DFT results

| crystal | symmetry | system | theory | volume [Å^3/atom] |
|---|---|---|---|---|
| Ba2BiTaO6 | Pmm2 | +1.5% biaxial strain in the (100) plane | vdW-DF2 | 19 |